Task: estimate the MACE-MPA-0 (machine-learned potential) result for C substituting for N (C_N) in AlBNP (P-6m2) (site fraction 1/12) (remark: doubtful: it includes the strain energy of another functional's geometry).
Answer: substitution energy 2.8 eV

Task: estimate the vdW-DF-C09 result for MoGeSi (I4mm) (remark: doubtful: it includes the strain energy of another functional's geometry).
Answer: formation energy -0.3 eV per atom

Task: estimate the RPBE+D3(BJ) result for ordered AlAs0.5P0.25Sb0.25 (Cm) (remark: doubtful: it includes the strain energy of another functional's geometry).
Answer: energy of mixing from Al4As3Sb and Al4P3Sb in the Cm structure 5.564 meV/atom

Task: estimate the DFT (PBE) result for PtNiSi2 (Pmn21).
Answer: density of states within about 0.2 eV of the Fermi level 0.293 states/eV per atom

Q: What does HSE06@PBE give for HgAs2O6 (11-20) (P-31m) (5.0 Å thick layer)?
A: The computed smallest direct gap is 4.340 eV.

Q: What does DFT (PBEsol) give for Sn substituting for Sb (Sn_Sb) (next to 1 Al and 3 In) in In2AlAsSb2 (P3m1) (site fraction 1/8) (remark: doubtful)?
A: The substitution energy is 0.6 eV.

Q: What does PET-MAD-S 1.6 (machine-learned potential) give for a neutral Al interstitial (Al_i) in ordered Ba0.5Ca0.5Al2 (Pmmm) (vs. pure elements, 24 atoms/cell)?
A: The formation energy is 0.6 eV.

Q: What does DFT (PBEsol) give for white tin (Sn)?
A: The density of states within about 0.2 eV of the Fermi level is 0.467 states/eV per atom and the mean Fermi velocity is 12.91 10⁵ m/s.

Task: estimate the vdW-DF2 result for ordered Zr0.4Ti0.6N (R-3m).
Answer: density of states within about 0.4 eV of the Fermi level 0.396 states/eV per atom

Task: estimate the HSE06@PBE result for the (100) surface of AlGaN2 (Pca21) (8.2 Å film).
Answer: electron affinity 3.3 eV

Task: estimate the DFT (LDA) result for the (001) surface of B20 NiSi (P213) (6.7 Å film).
Answer: density of states within about 0.2 eV of the Fermi level 0.378 states/eV per atom

Q: What does r²SCAN+rVV10 give for the neutral W vacancy (V_W) in Ti2WSi6 (C222) (vs. pure elements, 36 atoms/cell) (remark: doubtful: it includes the strain energy of another functional's geometry)?
A: The formation energy is 3.7 eV.